Computed values

The (1110) surface of Zn5SeS4 [I-4m2] was studied in r2SCAN+rVV10, where its electron affinity (semilocal DFT) equals 3.72 eV and its ionisation potential from a semi-local functional equals 6.18 eV.
The (101) surface of KBaPS4 [Pnma] was studied in r2SCAN+rVV10 (remark: about 0.7 eV more on a face of like energy), where its electron affinity (semilocal DFT) equals 2.41 eV and its ionisation potential from a semi-local functional equals 4.97 eV.